Calculated properties

defect chalcopyrite CdGa₂Te₄, +2% biaxial strain in the (100) plane, other dimensions held; GGA-PBEsol; electron effective mass 0.10 m_0
tetragonal Ga₂Te₅ (space group I4/m); rev-vdW-DF2; electron effective mass 0.17 m_0
rock-salt BaS; r²SCAN; electron effective mass 0.44 m_0
orthorhombic GeHf₂O₆ (space group C222); r²SCAN; electron effective mass 0.62 m_0